- SrNiO3 (space group R32), temperature: 600, bands: hse06, doping: 19: Boltzmann transport at a constant relaxation time (r2SCAN's bands fitted to HSE06's, with spin-orbit coupling) thermopower at 600 K for 10¹⁹ cm⁻³ hole doping within the constant scattering time approximation 656 μV/K, hole conductivity effective mass at 600 K and a carrier concentration of 10¹⁹ cm⁻³ 4.94 m₀, complexity factor at 600 K under 10¹⁹ cm⁻³ hole doping 2.1, (S²σ)_max for hole doping (CRTA, τ = 10 fs, T = 600 K) 38.0 μW/(cm K²), p-type PF_max (best axis, 600 K, τ = 10 fs) 48.2 μW/(cm K²), p-type power factor anisotropy at 600 K (best-axis peak over worst-axis value at the same doping) 2.7
- Bi4CuSnIr7Te3Se8 (space group No. 146), temperature: 600, bands: hse06, doping: 19: Boltzmann transport at a constant relaxation time (r2SCAN's bands fitted to HSE06's, with spin-orbit coupling) thermopower at 600 K for 10¹⁹ cm⁻³ hole doping within the constant scattering time approximation 519 μV/K, hole conductivity effective mass at 600 K and a carrier concentration of 10¹⁹ cm⁻³ 3.02 m₀, complexity factor at 600 K under 10¹⁹ cm⁻³ hole doping 0.9, (S²σ)_max for hole doping (CRTA, τ = 10 fs, T = 600 K) 14.3 μW/(cm K²), p-type PF_max (best axis, 600 K, τ = 10 fs) 18.7 μW/(cm K²), p-type power factor anisotropy at 600 K (best-axis peak over worst-axis value at the same doping) 1.6
- Na2InGaGe4 (space group No. 9), temperature: 600, bands: hse06, doping: 19: Boltzmann transport at a constant relaxation time (r2SCAN's bands fitted to HSE06's, with spin-orbit coupling) thermopower at 600 K for 10¹⁹ cm⁻³ hole doping within the constant scattering time approximation 417 μV/K, hole conductivity effective mass at 600 K and a carrier concentration of 10¹⁹ cm⁻³ 0.49 m₀, complexity factor at 600 K under 10¹⁹ cm⁻³ hole doping 4.3, (S²σ)_max for hole doping (CRTA, τ = 10 fs, T = 600 K) 37.2 μW/(cm K²), p-type PF_max (best axis, 600 K, τ = 10 fs) 53.1 μW/(cm K²), p-type power factor anisotropy at 600 K (best-axis peak over worst-axis value at the same doping) 4.8
- TaRe5Te8 (space group P1), temperature: 600, bands: hse06, doping: 19: Boltzmann transport at a constant relaxation time (r2SCAN's bands fitted to HSE06's, without spin-orbit coupling) thermopower at 600 K for 10¹⁹ cm⁻³ hole doping within the constant scattering time approximation 441 μV/K, hole conductivity effective mass at 600 K and a carrier concentration of 10¹⁹ cm⁻³ 0.89 m₀, complexity factor at 600 K under 10¹⁹ cm⁻³ hole doping 2.3, (S²σ)_max for hole doping (CRTA, τ = 10 fs, T = 600 K) 24.3 μW/(cm K²), p-type PF_max (best axis, 600 K, τ = 10 fs) 30.8 μW/(cm K²), p-type power factor anisotropy at 600 K (best-axis peak over worst-axis value at the same doping) 2.5